DFT results

orthorhombic AlAuMn2 (Pmmm, #47), biaxially strained by -0.75% in the (001) plane by LDA => density of states within about 0.2 eV of the Fermi level 0.903 states/eV per atom, mean Fermi velocity 2.773 10⁵ m/s, spin polarisation near the Fermi level -31.69 %, largest spin moment on one atom 2.646 μB
trigonal Ge2Ga2S5 (P-3m1, #164) by optB88-vdW => density of states within about 0.2 eV of the Fermi level 0.078 states/eV per atom